DFT results

Task: estimate the r2SCAN result for As₂GeO₈Pb (C2/m) (on the lattice of BaGeAs2O8).
Answer: mean distance to the nearest neighbour 1.791 Å and mean distance from the Pb site to its 10 nearest neighbours 2.910 Å

Task: estimate the r2SCAN result for AlGa₃InSb₅ (Cm) (+3% uniaxial strain along [1-100], other dimensions held).
Answer: mean distance to the nearest neighbour 2.690 Å, shortest distance from In to its first shell of neighbours 2.787 Å and longest distance from In to its first shell of neighbours 2.841 Å

Q: What does r2SCAN give for FeRu₇ (Fm-3m) (on the lattice of TiRu7)?
A: The mean distance to the nearest neighbour is 2.692 Å and the mean distance from the Fe site to its 12 nearest neighbours is 2.692 Å.

Q: What does r2SCAN give for Cd₄HgS₂Te₃ (R3m) (on the lattice of HgZn4S2Te3)?
A: The mean distance to the nearest neighbour is 2.522 Å and the mean distance from the Cd site to its 4 nearest neighbours is 2.559 Å.

Task: estimate the r2SCAN+D3(BJ) result for MoSeTe (Pm) (-1.5% biaxial strain in the (001) plane, other dimensions held).
Answer: mean distance to the nearest neighbour 2.614 Å, shortest distance from Mo to its first shell of neighbours 2.513 Å and longest distance from Mo to its first shell of neighbours 2.841 Å

Q: What does HSE06 give for Mn₃S₂Te (P6₃mc) (on the lattice of Mg3S2Te)?
A: The mean distance to the nearest neighbour is 2.503 Å and the mean distance from the Mn site to its 4 nearest neighbours is 2.571 Å.

Task: estimate the PBEsol result for Pd₂PuSi₂ (I4/mmm) (+2.4% biaxial strain in the (110) plane, other dimensions held).
Answer: mean distance to the nearest neighbour 2.572 Å, shortest distance from Si to its first shell of neighbours 2.402 Å and longest distance from Si to its first shell of neighbours 2.483 Å

Q: What does PBEsol give for scheelite-type CaMoO₄ (+2% biaxial strain in the (001) plane, other dimensions held)?
A: The mean distance to the nearest neighbour is 1.892 Å, the shortest distance from O to its first shell of neighbours is 1.783 Å and the longest distance from O to its first shell of neighbours is 1.783 Å.

Q: What does PBEsol give for anatase TiO2 (I41/amd) (-3% biaxial strain in the (001) plane, other dimensions held)?
A: The mean distance to the nearest neighbour is 1.876 Å, the shortest distance from Ti to its first shell of neighbours is 1.876 Å and the longest distance from Ti to its first shell of neighbours is 1.977 Å.

Q: What does r2SCAN give for Ge₄Nb₃Ti₃ (Amm2) (+2% biaxial strain in the (001) plane, other dimensions held)?
A: The mean distance to the nearest neighbour is 2.610 Å, the shortest distance from Nb to its first shell of neighbours is 2.651 Å and the longest distance from Nb to its first shell of neighbours is 2.771 Å.

Q: What does r2SCAN give for NNb (Fm-3m) (on the lattice of HfN)?
A: The mean distance to the nearest neighbour is 2.263 Å and the mean distance from the Nb site to its 6 nearest neighbours is 2.263 Å.

Task: estimate the r2SCAN result for BaTa2As2O11 (R-3m) (+3% shear strain between [1-100] and [11-20]).
Answer: mean distance to the nearest neighbour 1.825 Å, shortest distance from As to its first shell of neighbours 1.661 Å and longest distance from As to its first shell of neighbours 1.701 Å

Task: estimate the PBEsol result for CoFe₂ (P-3m1) (+2.4% biaxial strain in the (0001) plane, other dimensions held).
Answer: mean distance to the nearest neighbour 2.435 Å, shortest distance from Co to its first shell of neighbours 2.435 Å and longest distance from Co to its first shell of neighbours 2.470 Å

Q: What does r2SCAN give for Cd₄Se₂SnTe₃ (R3m) (on the lattice of Pb4SnSe2Te3)?
A: The mean distance to the nearest neighbour is 2.801 Å and the mean distance from the Cd site to its 6 nearest neighbours is 3.237 Å.

Task: estimate the r2SCAN result for In₂O₃ (C2/m) (on the lattice of Sc2O3).
Answer: mean distance to the nearest neighbour 2.083 Å and mean distance from the In site to its first shell of neighbours 2.169 Å

Task: estimate the PBEsol result for LuMnOTe₂ (C2/m) (on the lattice of LaMnOTe2).
Answer: mean distance to the nearest neighbour 2.446 Å and mean distance from the Lu site to its 3 nearest neighbours 2.218 Å